First-principles data

Task: estimate the r2SCAN+D3(BJ)-ATM result for NiAs-type PtSn (space group #194).
Answer: density of states within about 0.4 eV of the Fermi level 0.329 states/eV per atom

Task: estimate the r2SCAN meta-GGA result for Se at the Bi position (site 2 of 2) in BaBiO₃ (space group #2) (substituted fraction x = 1/6).
Answer: substitution energy 1.6 eV

Task: estimate the BEEF-vdW result for Ag substituting for Pd (4-fold site) in Pd7BiAs2 (space group Fmmm) (1 in 21) (remark: doubtful: it includes the strain energy of another functional's geometry).
Answer: substitution energy 0.9 eV

Task: estimate the PBEsol+DMFT result for Au at the Cu position (4-fold site) in As₄Ca₂Cu₃Ni (space group #115) (substituted fraction x = 1/12).
Answer: largest lasting moment of a d shell in the paramagnet 0.177 μB and largest instantaneous moment of a d shell 0.983 μB

Task: estimate the DFT-LDA result for Zn at the Cu position in CuRbS₃U (space group #63) (substituted fraction x = 1/6).
Answer: density of states within about 0.4 eV of the Fermi level 1.083 states/eV per atom, spin polarisation near the Fermi level 95.58 %, net spin moment of the cell 13 μB and largest spin moment on one atom 1.877 μB

Q: What does r2SCAN meta-GGA give for the (001) surface of UTcC2 (space group Pnma) (16.4 Å film)?
A: The work function is 4.7 eV.

Q: What does DFT-LDA give for Al at the Sn position (12-fold site) in SbSn₃Y₂ (space group #141) (substituted fraction x = 1/12) (remark: doubtful: it includes the strain energy of another functional's geometry)?
A: The substitution energy is 0.6 eV.

Q: What does optB88-vdW give for N at the O position in O₂Ru (space group #136) (x_N = 6.25%)?
A: The density of states within about 0.4 eV of the Fermi level is 0.700 states/eV per atom.

Q: What does WC give for the (100) face of MgTe (space group #136) (thickness t = 3.9 Å)?
A: The electron affinity is 3.0 eV.

Task: estimate the optPBE-vdW result for F₂O₃Sr₄ (space group #12).
Answer: computed smallest direct gap 3.272 eV

Q: What does r2SCAN+D3(BJ)-ATM give for a neutral Nb vacancy in Ba₂N₃Nb (space group #15) (simulation box of 24 atoms)?
A: The net spin moment of the cell is 5 μB and the largest spin moment on one atom is 1.569 μB.

Q: What does r2SCAN meta-GGA give for a neutral Cd interstitial in CdSeTeZn (space group #160) (28-atom supercell, elemental reference states)?
A: The formation energy is 1.3 eV.

Task: estimate the HSE06 hybrid DFT result for Ta substituting for Ge (site 2 of 2) in hexagonal FeGe (space group P6/mmm) (1 in 18) (remark: doubtful: it includes the strain energy of another functional's geometry).
Answer: substitution energy 0.9 eV

Q: What does HSE06 hybrid DFT give for P at the O position (next to 4 In) in AlIn₃O₆ (space group #187) (substituted fraction x = 1/18) (remark: doubtful: it includes the strain energy of another functional's geometry)?
A: The substitution energy is 5.4 eV.

Q: What does HSE03 give for neutral O at an interstitial site in Al₄CaMg₈ (space group #12) (simulation box of 26 atoms)?
A: The density of states within about 0.4 eV of the Fermi level is 0.326 states/eV per atom.

Task: estimate the DFT (PBEsol) result for In at the Ga position in Ca₂GaMg₃ (space group #166) (substituted fraction x = 1/4).
Answer: density of states within about 0.4 eV of the Fermi level 0.620 states/eV per atom

Task: estimate the vdW-DF result for Lu substituting for Sc in CaScZn4 (space group F-43m) (1 in 4) (remark: doubtful: it includes the strain energy of another functional's geometry).
Answer: substitution energy 0.0 eV

Q: What does DFT (PBEsol) give for the (100) face of Fe₅Pd₇ (space group #12) (thickness t = 13.2 Å)?
A: The surface energy is 2.4 J/m2.

Task: estimate the DFT (PBEsol) result for AgSc₄Zn (space group #123) (remark: without LO-TO splitting).
Answer: highest zone-center phonon frequency 193 cm-1

Q: What does HSE06 hybrid DFT give for a neutral Pd vacancy (site 2 of 3) in Ca₂Ga₃Pd₄Sb (space group #115) (30-atom supercell, elemental reference states) (remark: doubtful: it includes the strain energy of another functional's geometry)?
A: The formation energy is 1.5 eV.

Q: What does r2SCAN meta-GGA give for Nb at the Ta position in C₄TaTi₇ (space group #160) (substituted fraction x = 1/4)?
A: The lattice constant a is 6.117 Å, the lattice constant c is 14.93 Å, the mean distance from the doped site to its 3 nearest neighbours is 2.155 Å and the change in volume per atom is 0.087 %.

Q: What does DFT (PBEsol) give for La2Zn2SiGe (space group C2221)?
A: The computed band gap is 0.0 eV.

Q: What does HSE06 hybrid DFT give for the (100) surface of Ir2CoZn (space group I-4m2) (3.7 Å film)?
A: The density of states within about 0.2 eV of the Fermi level is 0.294 states/eV per atom, the spin polarisation near the Fermi level is 23.35 % and the largest spin moment on one atom is 2.253 μB.

Q: What does DFT (PBEsol) give for neutral antisite Ni on the Co sublattice (next to 5 Si and 3 Ti) in Co₂NiSi₅Ti (space group #156) (36-atom supercell, elemental reference states)?
A: The formation energy is 0.1 eV.